Calculated properties

r2SCAN+rVV10 gives AuSb (Cmcm) a per-atom electron population of the occupied Au(5d) states of 9.6, an EF-referenced center of mass of the occupied Au 5d partial DOS of -4.99 eV, a per-atom electron population of the occupied Sb(5s) states of 1.9, an EF-referenced center of mass of the occupied Sb 5s partial DOS of -9.20 eV, a per-atom electron population of the occupied Sb(5p) states of 3.3 and an EF-referenced center of mass of the occupied Sb 5p partial DOS of -3.31 eV.